Calculated properties

| Compound | Symmetry | System | Theory | Calculated lowest direct bandgap [eV] | measured |
|---|---|---|---|---|---|
| hafnium(IV) sulfide | R-3m | at 1 GPa | HSE06+D3 | 2.918 | - |
| BiSbTe5 | Cm | -1% uniaxial strain along [010] | optB88-vdW | 0.466 | - |
| Mg3HgTe4 | Pm | - | HSE03 | 1.688 | - |
| NaLaAuSb | F-43m | - | WC | 0.434 | - |
| ordered LiCd0.5Zn0.5Sb | R3m | - | r2SCAN meta-GGA | 0.795 | - |
| TiSn3S5Se3 | R3m | - | optB88-vdW | 0.249 | - |
| ordered Ge0.4Si0.6 | R3m | - | HSE06 hybrid DFT | 1.693 | - |
| Li3BrICl | Cc | -0.75% biaxial strain in the (100) plane | evGW@r²SCAN | 7.576 | - |
| Sn3N4 | R-3m | - | SCAN0 | 1.716 | Sn3N4 (γ, spinel, Fd-3m): band gap = 1.55 eV |
| CaGeS2 | Pm | on the lattice of CaGeSe2 | SCAN+rVV10 | 1.194 | - |
| Cu2ThBr6 | P-31m | - | HSE06+D3(BJ) | 3.787 | - |
| HfSi2GeO8 | Cmm2 | - | HSE06 hybrid DFT | 4.653 | - |